Formula & System & Functional & Remark & Hole-capture cross section of the -1 charge state at 300 K, direct multiphonon process [cm²] \\
\hline
monoclinic hafnium oxide & strontium substitutional on hafnium, μ$_{tot}$(q = 0) = 0 μB, μ$_{tot}$(q = -1) = 1 μB, q = -1 in a metastable atomic configuration & DD-r2SCAN + one-dimensional multiphonon theory with HSE06 coupling & one charge is never the lowest (negative U); the carrier changes its orbital on the way; one vibration describes it poorly; the host also self-traps holes; from an extrapolated curve; other routes probably dominate; such values missed their lab check badly, and real capture can be far faster & 2.1e-24 \\